DFT results

otherwise H-covered 4H-SiC(0001), reaction SiCl2(g) → SiCl2* (addition to dangling bonds; the Si atom bridges the two sites) at two neighbouring top atoms (bare Si and bare Si), 0.98 nm² cell
functional: rev-vdW-DF2//r²SCAN+rVV10
remark: not checked against measurements; its electronic state is in doubt
reaction energy (from the separated reactants to the product): -2.80 eV

the reaction AlF2I* → AlF2* + I* on Al/Ir-terminated IrAl(110)
functional: rev-vdW-DF2
remark: this method puts whole depositions too far uphill; a pose with a barely broken bond is lower
reaction energy (each species adsorbed separately): -0.39 eV

a-Si3N4 with 4.3 NH2/nm² and 4.3 NH/nm², reaction RuO4 → RuO4* (in which the surface's Si-N bond parts), A = 1.16 nm² per cell
functional: rev-vdW-DF2//r²SCAN+rVV10
remark: not checked against measurements; its edge-sharing tetrahedra may be unusually reactive; its electronic state is in doubt; one patch of a glass that a learned potential made; the slab has a lower form
reaction energy (from the separated reactants to the adsorbed products, with the surface annealed): -0.91 eV

CHNH2* dissociation to CHNH* + H* on Si-terminated IrSi(011) (cell axes ordered b < a < c)
functional: rev-vdW-DF2
remark: not checked against measurements
reaction energy (each species adsorbed separately): -0.36 eV